With DFT (r2SCAN), we obtain for ZrMnAu4 (space group P4/mmm) an ε″ (interband, 0.5 eV) of 34, an ε″ (interband, 0.75 eV) of 28, an ε″ (interband, 1 eV) of 26, an ε″ (interband, 1.25 eV) of 24, an ε″ (interband, 1.5 eV) of 19 and an ε″ (interband, 2 eV) of 16.
With r2SCAN+rVV10, we obtain for Rb₅AuSb₂ (space group R3̄m) a hole effective mass in the ab plane of 1.5 m0 and a mh* (∥ c) of 2.4 m0.